DFT results

Al8CoPtNi2 in C2/m by PBEsol => calculated bandgap 0.0 eV
WTi₂Mg in No. 123 by N12 => elastic stiffness c13 73.07 GPa, elastic stiffness c33 97.01 GPa, elastic stiffness c44 43.50 GPa, Poisson's ratio (Hill) 0.311, speed of sound (longitudinal, polycrystalline) 4.672 km/s, polycrystalline transverse sound velocity 2.447 km/s